DFT results

Calculations on Ta2Ti4SnPb (C2) with HSE06 hybrid DFT (remark: doubtful: it includes the strain energy of another functional's geometry) yield an energy of mixing from Ti6SnPb and Ta6SnPb in the F4132 structure of 8.280 meV/atom.